First-principles data

K2Br3 (space group R-3c, no. 167) | DFT (PBE) (remark: doubtful: it relaxed to a cell whose proportions differ from the given one's by over 8%) | formation enthalpy: -1.33 eV/atom